When the ligand transfer O* + SO2Cl2 → O-SO2Cl* + Cl*, which hands Cl to a top Hf atom (originally bonded to 6 O) on bare monoclinic HfO2(-111) (1.31 nm² cell) is calculated with r2SCAN+rVV10 (remark: not checked against measurements; the ligand ends on another atom), the reaction energy (from the separated reactants to the product) is -2.61 eV and the reaction energy (from the separated reactants to the product, at the best site found) is -3.42 eV.
When SF6/Si(100)-(2×1)-F (one F bonded to each dimer atom) (coverage 0.85 per nm², reacted: split into SF4 (unbound) and 2 × F (on Si), 2 S-F bonds opened) is calculated with r2SCAN+rVV10 (remark: not checked against measurements; other products may be lower), the reactive adsorption energy from the gas (negative if exothermic) is -4.11 eV.
We ran HSE06 on r2SCAN geometries on an O atom (bonded to 1 In, 1 Ga and 2 Zn; to 1 Ga and 2 Zn without the defect; 2.81 Å from the defect) at interstitial H (charge -1; as a hydroxyl; nearest metals Ga at 2.6 Å, Ga at 2.6 Å, Zn at 3.1 Å, Zn at 3.1 Å and Zn at 3.2 Å) in amorphous InGaZnO4 (cooled at 3 K/ps) (remark: such values missed their lab check; a learned potential made the glass; metals trap two of the electrons, and in HSE06 such forms are almost never as stable as charge +1; includes a lasting rearrangement of the glass; the sign means little, as η is near 1) and found that its quadrupole coupling C_Q of ¹⁷O is 2.36 MHz.
When the reaction Ru(acac)2(CO)2* + O* → Ru(CH3C(O)CHC(CH2)O)(acac)(CO)2* + OH* on Ru(0001) (acac: acetylacetonate) is calculated with RPBE//rev-vdW-DF2, the activation barrier from the separately adsorbed reactants is 1.00 eV.
We ran PBE0-D3(BJ)//ωB97X-D3(BJ) on the gas-phase conversion of MoO2F2 to MoO2(NH2NH)F via protonolysis by N2H4 with release of HF (remark: the same calculation in ωB97M-V missed its lab check on activation energies; the saddle lies below the separated products) and found that its activation enthalpy at 298 K (from separated reactants, singlet path) is 0.9 kJ/mol.
We ran PBEsol on r2SCAN geometries on La interstitial in a-WN (inserted into the largest voids, then relaxed, average over sites) (remark: not checked against measurements; a learned potential made the glass) and found that its solution energy (against bulk La) is -1.81 eV.
When Cl_i diffusion in cubic cobalt monoaluminide (space group Pm-3m) (p(Cl2) = 1 bar, dilute-solution approximation, compound formation neglected) is calculated with PBEsol + harmonic transition-state theory on rescaled r2SCAN geometries and vibrations (remark: not checked against measurements; run without spin, though r2SCAN would give the crystal moments; the small cell strains the interstitial, raising its energy; the small cell strains the saddle, raising its energy), the log10 of the permeability in atoms/(m s) (100 °C) is -77.7, the log10 of the permeability in atoms/(m s) (400 °C) is -35.2 and the log10 of the permeability in atoms/(m s) (800 °C) is -15.5.
We ran HSE06 on hexagonal AgGeSc (space group P-62m) (DFT-r2SCAN optimised crystal structure) and found that its mean Fermi velocity is 3.84 ×10⁵ m/s.
We ran harmonic transition-state theory on rev-vdW-DF2 on the reaction cyclo[CH(O)CHCHCHCH]* + O* → cyclo[CCH(O)CHCHCH]* + OH* on Rh(211) (remark: this method missed its lab check on barriers) and found that its log10 of the forward rate constant in s⁻¹ (200 °C, per site at unit coverages) is -0.4, its log10 of the forward rate constant in s⁻¹ (300 °C, per site at unit coverages) is 1.9, its log10 of the forward rate constant in s⁻¹ (400 °C, per site at unit coverages) is 3.5 and its log10 of the backward rate constant in s⁻¹ (300 °C, per site at unit coverages) is 1.0.
When the reaction Zr* + F* + SiH4(g) → ZrH* + SiH3F(g) at a top Zr atom (originally bonded to 6 F) on β-ZrF4 (100) facet (1.54 nm² surface cell) is calculated with RPBE//r2SCAN+rVV10 (remark: not checked against measurements), the reaction energy of the ligand's uptake is 0.99 eV.
When the elementary step MoO2I* + * → MoOI* + O* on Mo(110) is calculated with r2SCAN+rVV10//rev-vdW-DF2 (remark: the same calculation in rev-vdW-DF2 missed its lab check; a bond is so stretched that an adsorbate may be little more than its pieces; the saddle has no imaginary mode on a rigid slab; an earlier saddle may be higher), the activation barrier from the adsorbed reactant is 0.30 eV.
When the reaction Si* + 2 B(CH3)3(g) → [2 B in Si's place, with 2 CH3 adsorbed]* + Si(CH3)4(g) at a top Si atom (originally bonded to 4 O) on amorphous SiO2 with 1.4 free OH per nm² (1.45 nm² surface cell) is calculated with rev-vdW-DF2//r2SCAN+rVV10 (remark: not checked against measurements; a state may be metastable; one patch of a glass that a learned potential made; the site is in a strained three-membered ring; the surface is metastable, as it has a lower form), the reaction energy of the conversion is -2.36 eV.
When the aqueous conversion of [MoOF3(OH)(H2O)]⁻ (distorted octahedral, doublet) to [MoOF3(OH)]⁻ (trigonal bipyramidal, doublet) (water gained or lost referenced to the liquid) is calculated with PBE0-D3(BJ)/SMD//B3LYP-D4 with no outer waters (remark: not checked against measurements), the standard Gibbs energy change at 25 °C is -10.0 kJ/mol.
When the aqueous acid–base equilibrium C6H16NO3⁺ ⇌ H⁺ + C6H15NO3 (ligand, in any protonation state: triethanolamine) is calculated with PBE0-D3(BJ)/SMD//B3LYP-D4 with 12 explicit outer waters (remark: the method's mean absolute error on like measurements is 1.6 log units), the pKa at 25 °C is 8.9.
When gaseous Zr(OEt)3 (name: triethoxozirconium) is calculated with ωB97X-D3(BJ), the Zr-O distance (center to ligand) is 1.931 Å, the smallest O-Zr-O angle is 119 degrees and the largest O-Zr-O angle is 120 degrees.
When an O atom (in CH3O3S; bonded to S, and to In of the surface; one of 3 alike) of the adsorbed product of the step OH* + MeSO3H → O3SMe* + H2O on hydroxylated cubic bixbyite In2O3(111) (3.4 bridging OH/nm²) (adsorbed at a surface density of 0.56 × 10¹⁴ per cm²) is calculated with r2SCAN ΔSCF on r2SCAN+rVV10 geometries (remark: its lab check passed, but had no case like this; the product may have lower forms), the core-level O 1s binding energy (from the vacuum level of the adsorbate-free surface, calibrated to one measured line) is 536.85 eV, the core-level O 1s binding-energy shift (relative to the substrate's own line) is 2.98 eV, the initial-state part of the O 1s shift (relative to the substrate's own line) is 1.51 eV and the final-state (screening) part of the O 1s shift (relative to the substrate's own line) is 1.47 eV.
We ran rev-vdW-DF2 on an ordered monolayer of the phosphonic acid C6H2F5O3P (R-PO(OH)2 → RPO3H* + ½ H2, R = pentafluorophenyl) on (111) face of bare copper (remark: this kind of calculation missed its lab check) and found that its packing density with the lowest energy per molecule (out of 2.6, 3.04 and 3.64) is 3.64 molecules/nm².
We ran DD-r2SCAN on an Al self-interstitial (Al_i) in wurtzite aluminium nitride (lowest-energy structure taken separately for each charge) (remark: not checked against measurements) and found that its lowest principal value of the elastic dipole (positive if it expands the crystal) (charge 0) is 12.9 eV, its middle principal value of the elastic dipole (positive if it expands the crystal) (charge 0) is 18.7 eV and its highest principal value of the elastic dipole (positive if it expands the crystal) (charge 0) is 43.7 eV.
When the reaction Si(CH3)3* → Si(CH3)2* + CH3* on W(110) is calculated with rev-vdW-DF2 (remark: not checked against measurements), the reaction energy (each species adsorbed separately) is -0.51 eV.
We ran scalar-relativistic r2SCAN on a pair of neutral Ne and Mn atoms in vacuum (lowest-energy electronic state found) and found that its energy of the next electron configuration found above the lowest (0.25 Å apart) is 0.82 eV, its energy of the next electron configuration found above the lowest (0.3 Å apart) is 0.02 eV, its energy of the next electron configuration found above the lowest (0.35 Å apart) is 0.66 eV, its energy of the next electron configuration found above the lowest (0.4 Å apart) is 0.13 eV, its energy of the next electron configuration found above the lowest (0.45 Å apart) is 0.27 eV and its energy of the next electron configuration found above the lowest (0.5 Å apart) is 0.55 eV.
When the gas-phase reaction TaI5 + HF → TaFI4 + HI is calculated with transition-state theory on PBE0-D3(BJ) (remark: not checked against measurements; the barrier from the reactants' complex may be much higher), the log10 of the rate per molecule in s⁻¹ under 100 Pa of the co-reactant (200 °C) is 1.9, the log10 of the rate per molecule in s⁻¹ under 100 Pa of the co-reactant (300 °C) is 2.1 and the log10 of the rate per molecule in s⁻¹ under 100 Pa of the co-reactant (400 °C) is 2.2.
When the reaction Rh(CH2CHCH2)3(g) + Si2H6(g) → Rh(CH2CHCH2)2(SiH3)(g) + SiH3CH2CHCH2(g) is calculated with ωB97X-D3(BJ), the Rh-Si distance (new bond in the first product) is 2.28 Å, the Rh-Si Mayer bond order (new bond in the first product) is 0.89, the Hirshfeld charge on the Rh in the first product is 0.23 e, the Si-C distance (new bond in the second product) is 1.88 Å, the Si-C Mayer bond order (new bond in the second product) is 1.03 and the Hirshfeld charge on the Si in the second product is 0.31 e.
We ran r2SCAN on an O atom (bonded to 1 Ga and 2 Zn; 2.87 Å from the defect) at an O vacancy (charge +2; the missing O was bonded to 3 Ga; nearest metals Ga at 2.5 Å, Ga at 2.7 Å, Ga at 3.3 Å, Zn at 3.3 Å and Zn at 3.4 Å) in amorphous phase of In-Ga-Zn-O with 1:2:1 cation stoichiometry (remark: not checked against measurements; a learned potential made the glass; includes a lasting rearrangement of the glass; without the cell's charged background, about 0.2 eV higher per unit of positive charge; with the core hole its sign may differ) and found that its initial-state O 1s binding-energy shift (relative to its element's mean in the defect-free film) is -0.39 eV and its initial-state O 1s binding-energy shift (relative to the same atom without the defect) is 0.16 eV.
When the reaction O-H* + RuO4 → O-RuO3(OH)* on amorphous Si2N2O with 1.7 NH2, 3.4 OH and 3.4 NH per nm² (1.18 nm² cell, gas at 10 Pa) is calculated with transition-state theory on optB88-vdW//r2SCAN+rVV10 (remark: r2SCAN+rVV10 missed its lab check on sticking probabilities; an electron probably moves on adsorption; its edge-sharing tetrahedra may be unusually reactive; one patch of a glass that a learned potential made; the slab has a lower form), the Arrhenius activation energy of the reaction from the adsorbed state (250 °C) is 0.91 eV, the log10 of the rate constant of the reaction from the adsorbed state in s⁻¹ (250 °C) is 3.0 and the log10 of the forward rate per site in s⁻¹, ignoring the reverse reaction (250 °C) is -3.6.